{"formula": "Cu (copper)", "sg": "Fm-3m", "case": "substitutional Si-F pair (both on Cu sites), 1.80 Å pair in a 108-site cell, parent sites 2.53 Å apart, 4 host atoms common to both first shells", "xc": "DFT-r2SCAN", "minimum F-Cu distance [angstrom]": 2.35, "off-centre shift of fluorine relative to its lattice site [angstrom]": 0.86}